DFT results

GGA-PBEsol gives Ba2Ca4HfO8 in I4/mmm, #139 (remark: doubtful: the cell and its end members may not have kept one structure) an energy of mixing from Ba6HfO8 and Ca6HfO8 in the Fm-3m structure of 137.0 meV/atom.